Calculated properties

| crystal | symmetry | case | experimental value | theory | remark | calculated electronic band gap [eV] |
|---|---|---|---|---|---|---|
| ordered Zr₀.₆Ti₀.₄Se₂ | C2/m | - | - | HSE06+D3(BJ) | - | 0.57 |
| Ca₂HgO₃ | P-3m1 | - | - | HSE06 | - | 2.53 |
| Co3Si | Pm-3m | spins alternating (111) planes | Co3Si (phase not stated): band gap 0 eV (metallic, no gap) | HSE12s | - | 0.00 |
| BaTiAs₂O₈ | P-3 | biaxial ε∥ = +3%, (0001) plane | - | r²SCAN+rVV10 | - | 3.17 |
| BaCr₂O₅ | Pmmn | +3% [001] uniaxial strain | - | r²SCAN | - | 0.97 |
| VMo₂Si₃C₆ | P3m1 | - | - | HSE06 | - | 0.00 |
| MgZnPbSnTe₄ | P2/m | - | - | HSEsol | - | 0.00 |
| TiPd₇ | Fm-3m | pressure: 3 GPa | - | optB86b-vdW | - | 0.00 |
| Ag₂CdSnS₂Se₂ | P1 | - | - | HSE06 | - | 0.59 |
| ordered Hg₀.₅Cd₀.₅Te | P6₃mc | - | - | PBE0 | - | 1.24 |
| Co₄ZnGa₃ | P4/mmm | - | - | HISS | - | 0.00 |
| zinc-blende iron mononitride | - | - | - | LDA | - | 0.00 |
| Co₂NiCuAl₄ | Pmm2 | - | - | WC | - | 0.00 |
| RaSrCaFeSe₆ | F-43m | - | - | HSE06 | - | 0.00 |
| ZrIr₃B | Pm-3m | in the unit cell of SmIr₃B | - | PBEsol | - | 0.00 |
| Cu₃Ga | Fm-3m | - | - | HSE06 | - | 0.00 |
| Ba₃Zn₂Pb₂Ge₂ | Cm | in the unit cell of Ba₃Zn₂Sn₂Pb₂ | - | HSE06 | - | 0.00 |
| Ni₃Sb₂ | Ibam | - | - | HSE06 | - | 0.00 |
| Mg2ZrTiN4 | P2/m | - | - | HSE06 | - | 1.55 |
| In₅GaP₅As | Pmm2 | - | - | PBEsol | - | 0.44 |
| ordered In₀.₆₂₅Ga₀.₂₅Al₀.₁₂₅N | P3m1 | [1-100], [11-20] shear strain component = +3.38% | - | HSE06 | - | 1.20 |
| Pb₂MgSbBi | Cmc2₁ | - | - | HSE06 | doubtful: the result may owe much to the strain of another method's geometry | 0.00 |
| Mn₃NbZn₈ | P3m1 | pressure: 10 GPa | - | PBEsol | - | 0.00 |
| Au₂CuIn | P4/mmm | - | - | HISS | - | 0.00 |
| CaAu₂Sn₇ | I4/mmm | +0.75% [001] uniaxial strain | - | HSE06 | - | 0.00 |
| W₂Pt₄Ni₃ | C2/m | +2.4% [100] uniaxial strain | - | r²SCAN | - | 0.00 |
| C₁₀H₈As₃O₆Nb | C2 | - | - | HISS | - | 2.68 |
| Zr₂TiCN₂ | P3m1 | [0001], [1-100] shear strain component = +2.4% | - | PBEsol | - | 0.00 |
| ordered CdSe₀.₂₅Te₀.₇₅ | P3m1 | - | - | r²SCAN | - | 0.81 |
| BaGa₂Se₄ | Cccm | biaxial ε∥ = +0.75%, (010) plane | - | HSE06 | - | 2.85 |
| V₂MoO₈ | Cmm2 | biaxial ε∥ = -1%, (010) plane | - | evGW0@PBEsol | - | 2.41 |
| ZnSe | R3m | - | ZnSe (F-43m): band gap 2.58 eV (298 K, direct) | HSE06 | - | 2.36 |